DFT results

Crystal & System & Functional & Remark & Mean Born dynamical charge of oxygen in the a direction [e] & Average Born effective charge of O along the b axis [e] & Mean Z*_cc(O) [e] \\
\hline
Ca-doped rock-salt BaO (1 Ca replacing Ba in 16 formula units) & fully optimized at 0 GPa, space group R3m, pseudocubic axes chosen so that a ≤ b ≤ c & PBEsol on r²SCAN+rVV10 geometries & not checked against measurements & -2.73 & -2.73 & -2.73 \\
B-doped rutile TiO2 (3 B on Ti sites and 1 on interstitial sites per 12 f.u.) & minimum-energy configuration among those examined, no residual stress, sp. gr. P1, rutile parent-cell axes (a ≤ b) & PBEsol on r²SCAN+rVV10 geometries & not checked against measurements; the rutile cell is partly reconstructed; the rutile cell can't hold a distortion that may lower it & -2.60 & -2.32 & -2.99 \\
rutile TiO2 supercell of 16 formula units containing 1 titanium vacancy and 2 W substituting for Ti & lowest arrangement found, stress-free, space group Fmmm, the ideal rutile cell's axes a ≤ b & PBEsol on r²SCAN+rVV10 geometries & not checked against measurements & -3.03 & -3.03 & -3.41 \\
perovskite-type SrTiO3 in which barium replaces 2 of the strontium atoms and hafnium replaces 2 of the titanium atoms in 8 formula units & Cc (No. 9), one stress-free SQS cell, pseudocubic setting with a ≤ b ≤ c & PBEsol on r²SCAN+rVV10 geometries & not checked against measurements & -3.02 & -3.02 & -2.85 \\